First-principles data

Calculations on PbSn2GaIr4 (P-6m2) ((1+1) SL) with AM05 yield a D(E) averaged from about 0.4 eV below to about 0.4 eV above EF of 0.494 states/eV per atom. With r²SCAN+SOC, we obtain for Sc4Au2ZnAl (R-3m) a D(E) averaged from about 0.4 eV below to about 0.4 eV above EF of 0.736 states/eV per atom. With LAK, we obtain for BiIn2Ni2Co2Sb (Pm) ((1+1) SL) a D(E) averaged from about 0.4 eV below to about 0.4 eV above EF of 0.640 states/eV per atom. Calculations on RuPtBaGe2 (I-4m2) with PBEsol yield a D(E) averaged from about 0.4 eV below to about 0.4 eV above EF of 0.360 states/eV per atom. With LAK, we obtain for NiPtGe (P4/nmm) a D(E) averaged from about 0.4 eV below to about 0.4 eV above EF of 0.211 states/eV per atom. Calculations on Cu2LaLiP2 (P-3m1) with r2SCAN yield a D(E) averaged from about 0.4 eV below to about 0.4 eV above EF of 0.079 states/eV per atom. With SCAN, we obtain for InZr6Hf (P-6m2) a D(E) averaged from about 0.4 eV below to about 0.4 eV above EF of 0.948 states/eV per atom. With LDA, we obtain for CrB-type YSi (Cmcm) a D(E) averaged from about 0.4 eV below to about 0.4 eV above EF of 0.562 states/eV per atom. Calculations on CdRu2Y3 (P4/mmm) with MS1 (remark: doubtful: the average over energy may be far from the value at the Fermi level itself, and can even change the other way) yield a D(E) averaged from about 0.4 eV below to about 0.4 eV above EF of 0.564 states/eV per atom. Calculations on Ni2TiSc3 (P4/mmm) with TM yield a D(E) averaged from about 0.4 eV below to about 0.4 eV above EF of 1.013 states/eV per atom. Calculations on TaNb3Co2Ni2 (I4mm) (1 + 1 superlattice) with r2SCAN yield a D(E) averaged from about 0.4 eV below to about 0.4 eV above EF of 0.827 states/eV per atom. Calculations on TaWRu4In2 (R-3m) (1 + 1 superlattice) with v2-sregTM yield a D(E) averaged from about 0.4 eV below to about 0.4 eV above EF of 0.819 states/eV per atom.